[DFT (PBEsol)] Ag3Al2GaSe6 in P31m: formation energy per atom = -0.45 eV atom⁻¹
[TM] double perovskite Cs₂NaScBr₆: formation energy per atom = -2.02 eV atom⁻¹
[PBEsol+D3(BJ)] LaCuTe in P4/nmm, no. 129 (remark: doubtful: it includes the strain energy of another functional's geometry): formation energy per atom = -0.59 eV atom⁻¹
[hybrid DFT (HSE06)] PdPtSn₂ in Pmn2₁, no. 31: formation energy per atom = -0.68 eV atom⁻¹
[AM05] InAl₄SbAs₄ in Imm2, no. 44: formation energy per atom = -0.28 eV atom⁻¹
[DFT (r2SCAN)] K₂ZnSnBi₂ in P3m1, no. 156: formation energy per atom = -0.31 eV atom⁻¹
[vdW-DF-cx] LiBa₂AgSb₂ in P6̄m2, no. 187: formation energy per atom = -0.95 eV atom⁻¹
[r2SCAN+SOC] Zr₂MoAu in P4/mmm, no. 123: formation energy per atom = -0.39 eV atom⁻¹
[PET-OMat-S (machine-learned potential)] Ga3Al2Sb5 in C2: formation energy per atom = -0.14 eV atom⁻¹
[hybrid DFT (HSE06)] TiCr2 in Fd-3m: formation energy per atom = 0.62 eV atom⁻¹
[hybrid DFT (HSE06)] LiAgAl₂ in P4/mmm, no. 123 (remark: doubtful: it includes the strain energy of another functional's geometry): formation energy per atom = -0.06 eV atom⁻¹
[hybrid DFT (HSE06)] Al₄BSb₅ in Imm2, no. 44 (remark: doubtful: it includes the strain energy of another functional's geometry): formation energy per atom = -0.08 eV atom⁻¹